Computed values

wurtzite AlN co-doped with Mg (16.7% of cation sites) and Hf (16.7% of cation sites) (ε = -3% (biaxial), (0001) film, Al32Mg8Hf8N48 SQS supercell, collective wurtzite-to-wurtzite inversion via the layered-hexagonal geometry) was studied in r2SCAN+rVV10, where its mean anion shift relative to the cation sublattice equals 1.269 angstrom and its anion effective charge Z_eff averaged over its displacement equals -2.91 e. Within r2SCAN+rVV10, wurtzite AlN with Sr on 8.33% of the cation sites and Hf on 8.33% of the cation sites (stress-free, one quasi-random Al40Sr4Hf4N48 cell, uniform polarization reversal through the layered hexagonal structure) is found to have a mean anion shift relative to the cation sublattice of 1.172 angstrom and an anion effective charge Z_eff averaged over its displacement of -2.99 e. Within r2SCAN+rVV10, wz-ZnO with a cation-site Be concentration of 8.33% (ε = -1% (biaxial), (0001) film, Zn44Be4O48 SQS supercell, collective wurtzite-to-wurtzite inversion via the layered-hexagonal geometry) is found to have a mean anion shift relative to the cation sublattice of 1.299 angstrom and an anion effective charge Z_eff averaged over its displacement of -1.97 e. polar orthorhombic (Pca21) ZrO2 with Al on 6.25% of the cation sites, Si on 3.12% of the cation sites and compensating vacancies on 1.56% of the O sites (stress-free, one quasi-random Zr29Al2SiO63 cell, uniform polarization reversal with oxygen crossing the cation planes, through Pbcm) was studied in r2SCAN+rVV10 (remark: the polar phase is strongly distorted), where its mean anion shift relative to the cation sublattice equals 0.877 angstrom and its anion effective charge Z_eff averaged over its displacement equals -2.00 e. Within r2SCAN+rVV10, the polar Pca2₁ phase of Hf0.5Zr0.5O2 with 6.25 cat.% Ca and 12.5 cat.% Ta (0 GPa, one Hf13Zr13Ta4Ca2O64 quasirandom supercell, spatially uniform +P to −P switching, tetragonal pathway) (remark: the tetragonal structure is distorted) is found to have a mean anion shift relative to the cation sublattice of 0.569 angstrom and an anion effective charge Z_eff averaged over its displacement of -1.95 e. the polar Pca2₁ phase of HfO2 with 6.25 cat.% In and compensating vacancies on 1.56% of O sites ((111)-oriented film at -2% epitaxial strain, biaxial, one Hf30In2O63 special quasirandom structure, uniform switching through the Pbcm phase, oxygen ions passing through the cation planes) was studied in r2SCAN+rVV10, where its mean anion shift relative to the cation sublattice equals 0.680 angstrom and its anion effective charge Z_eff averaged over its displacement equals -2.04 e. Within r2SCAN+rVV10, the polar Pca2₁ phase of Hf0.5Zr0.5O2 with 6.25 cat.% Er and compensating vacancies on 1.56% of O sites (uniform switching with polar-spacer interchange, (001) film, ε_biax = -2%, one quasirandom Hf15Zr15Er2O63 cell) is found to have a mean anion shift relative to the cation sublattice of 0.562 angstrom and an anion effective charge Z_eff averaged over its displacement of -2.04 e. Within r2SCAN+rVV10, the polar Pca2₁ phase of HfO2 with 6.25 cat.% Ca and 12.5 cat.% Nb (0 GPa, one Hf26Nb4Ca2O64 quasirandom supercell, spatially uniform +P to −P switching, tetragonal pathway) (remark: the tetragonal structure is distorted) is found to have a mean anion shift relative to the cation sublattice of 0.559 angstrom and an anion effective charge Z_eff averaged over its displacement of -1.96 e. Within r2SCAN+rVV10, Sn-doped polar orthorhombic ZrO2 (Pca2₁) with Sn on 6.25% of cation sites (film orientation (001), biaxial strain +2%, one Zr30Sn2O64 SQS, switching path: uniform, via tetragonal) (remark: the tetragonal structure is no minimum here, so the path may pass by others) is found to have a mean anion shift relative to the cation sublattice of 0.485 angstrom and an anion effective charge Z_eff averaged over its displacement of -1.87 e. Within r2SCAN+rVV10, the polar Pca2₁ phase of HfO2 with 6.25 cat.% Y and compensating vacancies on 1.56% of O sites (uniform switching with polar-spacer interchange, (111) film, ε_biax = +1%, one quasirandom Hf30Y2O63 cell) is found to have a mean anion shift relative to the cation sublattice of 0.511 angstrom and an anion effective charge Z_eff averaged over its displacement of -1.94 e. Within r2SCAN+rVV10, La-doped polar orthorhombic HfO2 (Pca2₁) with La on 12.5% of cation sites, compensating vacancies on 3.12% of O sites, and the dopants filling adjacent cation planes normal to b in turn (homogeneous switching via polar/spacer layer exchange, stress-free Hf28La4O62 cell) is found to have a mean anion shift relative to the cation sublattice of 0.464 angstrom and an anion effective charge Z_eff averaged over its displacement of -1.94 e. wurtzite GaN co-doped with Mg (4.17% of cation sites) and Ta (2.08% of cation sites) (σ = 0, Ga45Mg2TaN48 SQS (one configuration), homogeneous P reversal, wurtzite → h-BN-like → inverted wurtzite) was studied in r2SCAN+rVV10, where its mean anion shift relative to the cation sublattice equals 1.270 angstrom and its anion effective charge Z_eff averaged over its displacement equals -2.97 e. Ti-doped polar orthorhombic ZrO2 (Pca2₁) with Ti on 12.5% of cation sites (uniform switching with polar-spacer interchange, (001) film, ε_biax = +2%, one quasirandom Zr28Ti4O64 cell) was studied in r2SCAN+rVV10, where its mean anion shift relative to the cation sublattice equals 0.391 angstrom and its anion effective charge Z_eff averaged over its displacement equals -1.87 e. O-deficient orthorhombic Pca2_1 ZrO2 with uncompensated vacancies on 3.12% of the O sites ((001) film strained -2% biaxially, Zr32O62 model cell, polarization reversed uniformly by way of the tetragonal structure) was studied in r2SCAN+rVV10, where its mean anion shift relative to the cation sublattice equals 0.640 angstrom and its anion effective charge Z_eff averaged over its displacement equals -2.05 e. the polar Pca2₁ phase of ZrO2 with 6.25 cat.% La and compensating vacancies on 1.56% of O sites (uniform switching with polar-spacer interchange, (001) film, ε_biax = +1%, one quasirandom Zr30La2O63 cell) was studied in r2SCAN+rVV10, where its mean anion shift relative to the cation sublattice equals 0.422 angstrom and its anion effective charge Z_eff averaged over its displacement equals -1.93 e. Within r2SCAN+rVV10, the polar Pca2₁ phase of ZrO2 with 6.25 cat.% Y and 3.12 cat.% Mo (stress-free, one Zr29Y2MoO64 SQS, homogeneous ferroelectric reversal, oxygen shifting across the cation planes via the Pbcm phase) is found to have a mean anion shift relative to the cation sublattice of 0.705 angstrom and an anion effective charge Z_eff averaged over its displacement of -2.02 e. wurtzite AlN with Mg on 8.33% of the cation sites and Zr on 8.33% of the cation sites ((0001) film at -1% biaxial strain, one quasi-random Al40Mg4Zr4N48 cell, uniform polarization reversal through the layered hexagonal structure) was studied in r2SCAN+rVV10, where its mean anion shift relative to the cation sublattice equals 1.177 angstrom and its anion effective charge Z_eff averaged over its displacement equals -2.96 e. Within r2SCAN+rVV10, the polar Pca2₁ phase of HfO2 with 12.5 cat.% Tm and compensating vacancies on 3.12% of O sites (stress-free, one Hf28Tm4O62 SQS, homogeneous ferroelectric reversal, oxygen shifting across the cation planes via the Pbcm phase) is found to have a mean anion shift relative to the cation sublattice of 0.754 angstrom and an anion effective charge Z_eff averaged over its displacement of -2.02 e. the polar Pca2₁ phase of Hf0.5Zr0.5O2 with 12.5 cat.% Ga and compensating vacancies on 3.12% of O sites ((001)-oriented film at +2% epitaxial strain, biaxial, one Hf14Zr14Ga4O62 special quasirandom structure, uniform switching through the Pbcm phase, oxygen ions passing through the cation planes) was studied in r2SCAN+rVV10 (remark: the polar phase is strongly distorted; includes an atom's hop to another site), where its mean anion shift relative to the cation sublattice equals 0.853 angstrom and its anion effective charge Z_eff averaged over its displacement equals -2.05 e. wurtzite AlN co-doped with Ca (8.33% of cation sites) and Zr (8.33% of cation sites) (ε = -1% (biaxial), (0001) film, Al40Ca4Zr4N48 SQS supercell, collective wurtzite-to-wurtzite inversion via the layered-hexagonal geometry) was studied in r2SCAN+rVV10, where its mean anion shift relative to the cation sublattice equals 1.190 angstrom and its anion effective charge Z_eff averaged over its displacement equals -2.97 e. Within r2SCAN+rVV10, wurtzite Al0.75Sc0.25N with Be on 8.33% of the cation sites and O on 8.33% of the anion sites (stress-free, one quasi-random Al32Sc12Be4N44O4 cell, uniform polarization reversal through the layered hexagonal structure) is found to have a mean anion shift relative to the cation sublattice of 1.095 angstrom and an anion effective charge Z_eff averaged over its displacement of -2.89 e.